{"compound": "CsSnI3", "space_group": "P4/mbm, #127", "method": "HSE06", "theoretical band-gap energy [eV]": 0.7}
{"compound": "Cs2PtAt6", "space_group": "I4/mmm", "method": "r²SCAN+rVV10", "theoretical band-gap energy [eV]": 0.0}